Simulation summary

ωB97X-D3(BJ) run on gaseous PtO(OH)⁺, singlet, cation of: hydroxooxoplatinum finished: shortest Pt–O bond length (central atom to ligand) = 1.643 angstrom, center-to-ligand d_max(Pt–O) = 1.737 angstrom, ∠O–Pt–O = 172 °